crystal & symmetry & functional & enthalpy of formation [eV/atom] & measured \\
\hline
LiCl & F$\bar{4}$3m, No. 216 & r2SCAN+rVV10 & -2.1 & LiCl (cubic, Fm-3m): formation enthalpy = -408.8 kJ/mol, or -2.118 eV/atom (298 K) \\
Sn$_{2}$Ti$_{3}$O$_{8}$ & R32, No. 155 & DFT-r2SCAN & -2.7 & - \\